Simulation summary

Formula  Space group  System  Method  Remark  Highest-frequency Γ mode without LO–TO splitting [cm-1]  lab value
MgInBi  F-43m, #216  -  WC  without LO-TO splitting  207  -
Ti3VC2Ge2  P3m1  -  PBEsol  without LO-TO splitting  659  -
WPt2Ni  Pmmm, #47  -  HSE06  without LO-TO splitting  222  -
Al6P5As  P3m1, #156  -  PBEsol  without LO-TO splitting  472  -
Fe2Pt3  I4/mmm  -  r²SCAN  without LO-TO splitting  259  -
LuNbSi  P4/nmm, #129  -  PBEsol  without LO-TO splitting  325  -
1T-SnSe2  P-3m1, #164  uniaxial strain ∥ [1-100]: +0.75%  r2SCAN+D3(BJ)  without LO-TO splitting  250  -
beta-Sn  -  uniaxial strain ∥ [100]: +1.5%, transverse dimensions constant  PBEsol  without LO-TO splitting  128  Sn (β-Sn, I41/amd): highest zone-centre phonon 126.6 cm⁻¹ (Γ5 mode, zero-pressure value of fit to pressure data, Raman spectroscopy)
ordered Cd0.25Zn0.75Se  P-4m2, #115  -  HSE12+SOC  without LO-TO splitting  234  -
MgZn4STe4  I-4, #82  -  PBEsol  without LO-TO splitting  284  -
CsRbGaInO4  P2/m  -  PBEsol  without LO-TO splitting  506  -
FePt2Ni  P4/mmm, #123  uniaxial strain ∥ [001]: -2.25%  EAM (force field)  without LO-TO splitting  243  -
stannite CuZn2GaSe4  -  -  r²SCAN  without LO-TO splitting  242  -
BaAgAuF6  C2, #5  shear strain of +6.75% between the [001] and [010] directions  PBEsol  without LO-TO splitting  588  -
YSc2In2N5  R-3m  -  PET-OMAD-S+D3(BJ) (machine-learned potential)  without LO-TO splitting  623  -
Hf2V3Mn  R-3m, #166  -  HSE06  without LO-TO splitting  306  -
Hf2TaSe3Te3  P3m1, #156  under biaxial strain of -4.5% in the (0001) plane  rVV10  without LO-TO splitting  234  -
TiPt2Ga  P63/mmc, #194  -  HSEsol  without LO-TO splitting  255  -
Li2NaTaS4  P-42m, #111  under biaxial strain of +1.5% in the (001) plane  r²SCAN  without LO-TO splitting  443  -
ZrTiNi2Ge4  P4mm  at 10 GPa  PBEsol  without LO-TO splitting  305  -
Ba2YAgO4  P4/mmm, #123  -  HSE06  without LO-TO splitting  625  -
Sc2FeCuCo4C2  I4/mmm, #139  -  PBEsol  without LO-TO splitting  723  -
MgSnAsP  I212121, #24  at the lattice parameters of MgGeAsP  r²SCAN  without LO-TO splitting  413  -
HfNb3Ru2N6  P3m1, #156  -  PBEsol  without LO-TO splitting  641  -
MgPbSn4Se6  P2/m  +1.2% shear strain between [001] and [010]  r²SCAN  without LO-TO splitting  197  -
Ta2MnRu  Fm-3m, #225  -  PBEsol  without LO-TO splitting  210  -
AtI3  Cmc21, #36  -  r2SCAN+D3(BJ)  without LO-TO splitting  142  -
1T-TaTe2  P-3m1  -  HSE06+D3(BJ)  without LO-TO splitting  236  -
SrPdF6  Fm-3m, #225  -  HSE06  without LO-TO splitting  634  -
ordered Mg0.75Zn0.25O  P-43m, #215  at 4 gigapascals  PBEsol  without LO-TO splitting  551  -
rock-salt SnSe  Fm-3m  -4.5% uniaxial strain along [111]  r²SCAN  without LO-TO splitting  35  -
Hg2Zn3S2Te3  Imm2  -1% uniaxial strain along [100]  r²SCAN  without LO-TO splitting  273  -